First-principles data

Ni5Cu2Zn2 in C2/m, no. 12 by r2SCAN -> magnetization M 0.12 Bohr magnetons per atom
C5H9EuN2O8 in C2221, no. 20 by r2SCAN+rVV10 -> Js 0.26 T
Er3Ni6Al2 in Im-3m, no. 229 by r2SCAN -> absolute value of eQV_zz/h at the aluminum nucleus 7.82 MHz, highest-frequency Al NQR line 2.35 MHz
Hg5TeSe4 in P3m1, no. 156 by HSE06 -> calculated band-gap energy 0.00 eV
Ca3CeNp2N6 in C2/m, no. 12 by r2SCAN -> magnitude of the Np spin magnetic moment with spin-orbit coupling 2.43 μ_B
Ba2RhPt4Sb3 in P-4m2, no. 115 by r2SCAN -> 5p orbital population per Ba atom (occupied states) 6.0, Ba 5p-band center vs. EF (occupied states) -13.32 eV, 4d orbital population per Rh atom (occupied states) 8.4, Rh 4d-band center vs. EF (occupied states) -1.93 eV, 5d orbital population per Pt atom (occupied states) 9.2, Pt 5d-band center vs. EF (occupied states) -3.37 eV
Tl2AgNpCl8 in P2/m, no. 10 by r2SCAN+U -> formation energy per atom -1.37 eV/atom
FeIrSi in Pnma, no. 62 by r2SCAN -> avg. Bader charge (Fe) 0.53 e, avg. Bader charge (Ir) -1.42 e, avg. Bader charge (Si) 0.89 e